First-principles data

| crystal | system | method | remark | mean effective coordination number of La | mean bond length of La [Å] | mean Bader charge of La [e] | shortest distance from La to H [Å] | mean change in the bond vectors far from the dopants [Å] |
|---|---|---|---|---|---|---|---|---|
| freestanding (010)-oriented ZrO2 thin film 6 cation layers thick, cut from the ferroelectric orthorhombic Pca2_1 phase | 2×1 surface cell, polar axis c, bare, 1 La on the Zr sublattice and 1 interstitial H per 54 Å² cell, dopants in the outermost cation layer | r2SCAN+rVV10 | not checked against measurements | 5.0 | 2.386 | 2.18 | 3.23 | 0.01 |